Simulation summary

Task: estimate the r2SCAN result for Zn6Ga10Ge9N26 [No. 143].
Answer: rigidity modulus 104 GPa and modulus of elasticity in tension 262 GPa

Q: What does r2SCAN give for Ti4Tl2C3 [No. 164]?
A: The E_form is -0.67 eV per atom.

Task: estimate the r2SCAN result for the (101) surface of BaCu2P4 [Fddd].
Answer: E_surf 0.61 J/m²

Task: estimate the r2SCAN result for Han purple (BaCuSi2O6) [No. 139].
Answer: rigidity modulus 32 GPa and modulus of elasticity in tension 84 GPa

Task: estimate the r²SCAN+rVV10 result for Mg4Zn4P12ON24 [R3m].
Answer: hole polaron level above the VBM 2.25 eV and hole self-trapping energy 1.07 eV

Task: estimate the r²SCAN+rVV10 result for the Mo2N3 (0001) surface [No. 193].
Answer: E_surf 2.59 J/m²

Task: estimate the r2SCAN result for ordered BeSe0.75S0.25 [No. 31].
Answer: rigidity modulus 59 GPa and modulus of elasticity in tension 143 GPa

Task: estimate the learned potential, on a structure that it relaxed and DFT didn't result for the tungstia (10-10) surface [No. 168].
Answer: E_ads of H2O (MLIP energy and geometry, no DFT relaxation) -1.03 eV, E_ads of NH3 (MLIP energy and geometry, no DFT relaxation) -1.44 eV and ΔE_ads(H2O) − ΔE_ads(NH3) predicted by a machine-learning force field (MLFF) on a structure relaxed by the MLFF rather than DFT 0.40 eV

Q: What does r2SCAN give for the (0001) surface of Ni2PtIn2Ga4 [P-3m1] (no spin)?
A: The vacuum work function is 4.39 eV.

Task: estimate the r2SCAN result for the TaPt2 (0 1 3) surface [No. 71].
Answer: E_surf 2.42 J/m²

Task: estimate the r2SCAN result for Mo3As [No. 129].
Answer: mean atomic volume 15.8 Å^3/atom

Task: estimate the r2SCAN result for CsBaSr2Mg7Al9N16 [P1].
Answer: mean atomic volume 12.5 Å^3/atom

Q: What does PBEsol give for CsNbTeO6 [No. 74]?
A: The E_form is -1.96 eV per atom.

Q: What does a learned potential (on structures that it relaxed and DFT didn't) give for Ga3V5O12 [No. 24] (ion: Li, by: interstitial, directions: 1)?
A: The MLFF-predicted migration energy Em of Li_i along the easiest route is 3.18 eV.

Task: estimate the r2SCAN result for MgSc5N6 [No. 12].
Answer: magnetization M 0.00 Bohr magnetons per atom

Q: What does r2SCAN give for the Ni2RhGe3 (0 0 1) surface [No. 65] (ISPIN = 1)?
A: The vacuum work function is 4.85 eV.

Q: What does RPBE give for the molybdenum diarsenide (0 1 0) surface [No. 12]?
A: The DFT-RPBE OH adsorption energy is -1.06 eV.

Q: What does r2SCAN give for BaV8O21 [No. 2]?
A: The elongation of the crystal's equilibrium form is 1.09, the Wulff shape flatness is 1.93, the fraction of the Wulff shape covered by the predominant {hkl} family is 49 %, the weighted surface energy of the Wulff shape is 0.45 J/m², the E_f of a 5 nm nanoparticle is -2.524 eV per atom and the equilibrium crystal shape (ECS) sphericity Ψ is 0.81.

Task: estimate the r²SCAN+rVV10 result for digallium trisulfide [No. 4].
Answer: rigidity modulus 19 GPa and modulus of elasticity in tension 47 GPa

Q: What does r2SCAN give for Ta49Ni11Si12 [No. 89]?
A: The mean atomic volume is 15.9 Å^3/atom.

Task: estimate the r²SCAN+rVV10 result for MgInSbTe [I212121].
Answer: magnetization M 0.00 Bohr magnetons per atom

Task: estimate the r²SCAN+rVV10 result for the point defect V_Cd⁰ in K2Cd3Te4 [No. 6].
Answer: total magnetic moment change ΔM upon vacancy formation 0.00 Bohr magnetons

Task: estimate the r²SCAN+rVV10 result for the (10-12) surface of Rh2SbTe [P-6m2].
Answer: E_surf 1.12 J/m²

Task: estimate the r2SCAN result for Sc2RuGa [No. 225].
Answer: magnetization M 0.00 Bohr magnetons per atom

Task: estimate the DD-r²SCANH with spin-orbit coupling result for ZnSn(BO3)2 [No. 148].
Answer: calculated E_gap 6.81 eV

Q: What does r2SCAN give for ScNi4In [No. 216]?
A: The E_form is -0.40 eV per atom.

Task: estimate the r²SCAN+rVV10 result for the Sc3CSb (3 1 0) surface [No. 221].
Answer: E_surf 1.52 J/m²

Q: What does r2SCAN give for YAgPd6O8 [Pm-3]?
A: The mean atomic volume is 12.0 Å^3/atom.

Task: estimate the r2SCAN result for Y7Bi3O10Cl10 [No. 6].
Answer: rigidity modulus 29 GPa and modulus of elasticity in tension 72 GPa

Task: estimate the G0W0@r²SCAN result for Li4Zn2InSbS8 [No. 5].
Answer: calculated Eg (G0W0) 2.93 eV

Q: What does r2SCAN give for GdNb4Se8 [P63/mmc] (remark: the magnetic order is undecided)?
A: The magnetization M is 0.60 Bohr magnetons per atom.

Q: What does r2SCAN give for the rubidium metaborate (01-12) surface [No. 167]?
A: The ionization potential is 4.13 eV.